Simulation summary

* fluorinated m-HfO2(-111) slab with 18.3 F atoms per nm² of surface, F atom (bonded to C; one of 3 alike) of intact adsorbed CF3COOH, adsorbed at a surface density of 0.76 × 10¹⁴ per cm²: PBEsol ΔSCF on r2SCAN+rVV10 geometries (remark: its lab check passed, but had no case like this; the surface is metastable, as it has a lower form; a bond of the surface opens) F 1s BE (vs. E_vac of the adsorbate-free surface, one-point calibration to experiment) 694.39 eV
* pristine Si0.5Ge0.5(100) with buckled dimers in a p(2×2) arrangement, F atom (bonded to Ge of the surface) of reacted SF6 (split into F3S (on Ge), F (on Ge) and 2 × F (on Si)), adsorbed at a surface density of 0.82 × 10¹⁴ per cm²: PBEsol ΔSCF on r2SCAN+rVV10 geometries (remark: its lab check passed, but had no case like this; one random arrangement of the alloy; other products may be lower) F 1s BE (vs. E_vac of the adsorbate-free surface, one-point calibration to experiment) 688.90 eV
* clean TiN(100), F atom (bonded to Ti of the surface; one of 2 alike) of the adsorbed product of the step WF5* → WF4* + F* (earlier: WF6 dissociates at its bond to F), adsorbed at a surface density of 0.86 × 10¹⁴ per cm²: r2SCAN ΔSCF on r2SCAN+rVV10 geometries (remark: its lab check passed, but had no case like this; the product may have lower forms) F 1s binding energy (referenced to the Fermi level, calibrated to one measured line) 683.96 eV
* amorphous ZrO2 between TiN(001) electrodes with 5.2 more O per nm², added F atom (bonded to 1 Ti at 2.10 Å and 2 Zr at 2.24 to 2.29 Å; 1.9 Å into the amorphous ZrO2 from the electrode's outer plane) at F on O's site (1.9 Å into the amorphous ZrO2 from the electrode's outer plane) in a stack: PBEsol ΔSCF on r2SCAN geometries (remark: atoms' shifts narrowly missed their lab check; one small model of the interface; the oxide's binding energies are probably too high) F 1s BE (vs. E_F, calibrated to one measured line) 685.60 eV